Compound  Case  Theory  Remark  O effective coordination number  Average length of bonds to O [angstrom]
monoclinic P21/c Hf0.25Zr0.75O2 with 12.5% cation-site Al doping and 3.12% of O sites vacant for charge compensation  stress-free, Zr21Hf7Al4O62 SQS supercell, one configuration  r2SCAN+rVV10  -  3.3  2.094
P42/nmc tetragonal ZrO2 containing 3.12% gallium and 3.12% vanadium on the metal sites  stress-free, Zr30GaVO64 SQS supercell, one configuration  r2SCAN+rVV10  -  3.1  2.113
monoclinic P21/c Hf0.75Zr0.25O2 with 6.25% cation-site Al doping and 1.56% of O sites vacant for charge compensation  stress-free, Hf23Zr7Al2O63 SQS supercell, one configuration  r2SCAN+rVV10  -  3.3  2.109
P42/nmc tetragonal HfO2 containing 6.25% aluminum and 3.12% molybdenum on the metal sites  stress-free, Hf29Al2MoO64 SQS supercell, one configuration  r2SCAN+rVV10  the tetragonal cell is distorted, and is tetragonal only on average  3.0  2.080